[HSE] Sr2MgN6C6O6 (No. 148): density ρ = 3.326 g/cm3, mean nearest-neighbour distance = 1.475 angstrom, lattice parameter a = 6.797 angstrom, lattice parameter c = 16.91 angstrom, mean distance d_avg of the 9 nearest atoms from the Sr site = 2.750 angstrom